{"compound": "Si(111), with one H on each top Si atom, after 7.8 exchanges per nm² of H for F", "system": "one impact of a neutral 50 eV Ar atom, incident along the normal, aimed at a point 0.1 Å from the highest Si atom, on a line that passes 0.10 Å from F 1.6 Å above the top and 0.10 Å from Si at the top, slab at 0 K, at the moment of the greatest force on the projectile", "method": "PBEsol on r2SCAN geometries", "remark": "not checked against measurements; one trajectory, not a mean", "system potential energy measured from that of the unperturbed target and the free projectile [eV]": 22.36}